{"formula": "TaSn2SSe5", "sg": "Cm", "case": "point defect V_{Se}⁰ (site 3 of 5), supercell of 27 atoms", "xc": "r²SCAN+D3(BJ)", "mean outward displacement of first-shell atoms from the defect site [Å]": 0.110, "largest displacement of a host atom [Å]": 0.305}
{"formula": "MgInAlO4", "sg": "Cm", "case": "point defect V_{O}⁰ (next to 1 Al, 1 In and 2 Mg), supercell of 28 atoms", "xc": "r2SCAN meta-GGA", "mean outward displacement of first-shell atoms from the defect site [Å]": 0.011, "largest displacement of a host atom [Å]": 0.846}
{"formula": "Na16Ba6N", "sg": "Im-3m", "case": "point defect V_{Na}⁰ (8-fold site), supercell of 46 atoms", "xc": "r2SCAN meta-GGA", "mean outward displacement of first-shell atoms from the defect site [Å]": -0.064, "largest displacement of a host atom [Å]": 0.148}
{"formula": "FeCo2PdNi4", "sg": "P-4m2", "case": "neutral Ni-on-Fe antisite, 32-atom cell", "xc": "r2SCAN meta-GGA", "mean outward displacement of first-shell atoms from the defect site [Å]": -0.012, "largest displacement of a host atom [Å]": 0.018}
{"formula": "Cs2NaInH6", "sg": "Fm-3m", "case": "point defect V_{In}⁰, supercell of 40 atoms", "xc": "DFT (PBEsol)", "mean outward displacement of first-shell atoms from the defect site [Å]": -0.176, "largest displacement of a host atom [Å]": 2.221}
{"formula": "ScOF", "sg": "Fddd", "case": "neutral F vacancy, 48-atom cell", "xc": "HSE06 hybrid DFT", "mean outward displacement of first-shell atoms from the defect site [Å]": -0.005, "largest displacement of a host atom [Å]": 0.098}
{"formula": "HfH2Se2", "sg": "P-1", "case": "point defect V_{Se}⁰, supercell of 35 atoms", "xc": "r2SCAN meta-GGA", "mean outward displacement of first-shell atoms from the defect site [Å]": 0.380, "largest displacement of a host atom [Å]": 0.395}
{"formula": "MnAu3", "sg": "Fmmm", "case": "point defect V_{Au}⁰ (site 2 of 3), supercell of 32 atoms", "xc": "DFT (PBEsol)", "mean outward displacement of first-shell atoms from the defect site [Å]": -0.058, "largest displacement of a host atom [Å]": 0.083}
{"formula": "LaRhPF", "sg": "P4/nmm", "case": "neutral La-on-Rh antisite, 32-atom cell", "xc": "r2SCAN meta-GGA", "mean outward displacement of first-shell atoms from the defect site [Å]": 0.324, "largest displacement of a host atom [Å]": 0.338}
{"formula": "TiRh4Al3", "sg": "P4/mmm", "case": "neutral Ti-on-Al antisite (site 2 of 3), 32-atom cell", "xc": "r2SCAN meta-GGA", "mean outward displacement of first-shell atoms from the defect site [Å]": -0.012, "largest displacement of a host atom [Å]": 0.045}
{"formula": "Hg6SeTe5", "sg": "P2", "case": "point defect Se_{Te}⁰ (site 2 of 3), supercell of 24 atoms", "xc": "r2SCAN meta-GGA", "mean outward displacement of first-shell atoms from the defect site [Å]": -0.111, "largest displacement of a host atom [Å]": 0.142}
{"formula": "VZn2Ga", "sg": "P4/mmm", "case": "neutral V vacancy, 32-atom cell", "xc": "r2SCAN meta-GGA", "mean outward displacement of first-shell atoms from the defect site [Å]": -0.038, "largest displacement of a host atom [Å]": 0.049}